Compound	Space group	Case	Method	Remark	Result	lab value
tantalum manganese germanide (TaMn2Ge)	Fm-3m, no. 225	(110) surface, slab thickness = 10.4 Å	DFT (LDA)	-	density of states within about 0.2 eV of the Fermi energy 0.867 states/eV per atom; degree of spin polarisation around EF -38.08 %; maximum spin magnetic moment on a single atom 2.730 μ_B	-
barium nickel silicide (BaNi2Si)	R-3m, no. 166	(10-10) surface, slab thickness = 11.6 Å	DFT (PBEsol)	-	density of states within about 0.2 eV of the Fermi energy 0.713 states/eV per atom	-
TiVAl2 intermetallic	-	(100)-oriented film, ~8 Å slab cut parallel to {110} of the tetragonal parent structure, with Ga occupying the outermost Al sites	DFT (PBEsol)	-	density of states within about 0.2 eV of the Fermi energy 0.770 states/eV per atom	-
IrAuSn4 intermetallic	P4/mmm, no. 123	(101) surface, slab thickness = 3.8 Å	hybrid DFT (HSE06)	doubtful	density of states within about 0.2 eV of the Fermi energy 0.621 states/eV per atom	-
Ag8In intermetallic	I4/mmm, no. 139	(100) surface, slab thickness = 17.3 Å	r2SCAN+D3(BJ)-ATM	doubtful	density of states within about 0.2 eV of the Fermi energy 0.248 states/eV per atom	-
calcium scandium boride (CaScB4)	P6/mmm, no. 191	(11-20) surface, slab thickness = 9.5 Å	DFT (r2SCAN)	-	density of states within about 0.2 eV of the Fermi energy 0.223 states/eV per atom	-
MnAu3	-	(0001) film, about 9 Å thick, with Pd for the outermost Au	DFT (r2SCAN)	doubtful	density of states within about 0.2 eV of the Fermi energy 0.387 states/eV per atom; degree of spin polarisation around EF -15.49 %	-
Mg2Si	Pnma	(001) surface, 16.0 Å film	hybrid DFT (HSE06)	-	density of states within about 0.2 eV of the Fermi energy 0.110 states/eV per atom	-
ordered Hf0.5Ti0.5C	-	(100)-oriented film, slab thickness ca. 10 Å, Miller indices {110} referred to the underlying cubic lattice	DFT (PBEsol)	-	density of states within about 0.2 eV of the Fermi energy 0.372 states/eV per atom	-
NbAuAl	P-6m2	-	r2SCAN+D3(BJ)+SOC	-	density of states within about 0.2 eV of the Fermi energy 0.616 states/eV per atom; average band velocity magnitude at EF 2.799 10⁵ m/s	-
Zr2Pt2Ga intermetallic	C2/c, no. 15	(100) surface, slab thickness = 8.8 Å	r2SCAN+SOC	-	density of states within about 0.2 eV of the Fermi energy 0.627 states/eV per atom	-
manganese arsenide (Mn2As)	F-43m, no. 216	-	DFT (LDA)	doubtful	density of states within about 0.2 eV of the Fermi energy 0.665 states/eV per atom; average band velocity magnitude at EF 2.641 10⁵ m/s; degree of spin polarisation around EF 75.30 %; maximum spin magnetic moment on a single atom 1.604 μ_B	Mn2As (phase not stated): ordered moment 3.5 μB (powder, for Mn, 298 K, Mn(II) site, neutron diffraction)